Calculated properties

- Mo4GaTe4Se4 (F-43m), +0.75% biaxial strain parallel to (001): PET-OMat-S (machine-learned potential) strain energy per atom 1.020 meV per atom, average in-plane stress (tensile positive) 0.865 GPa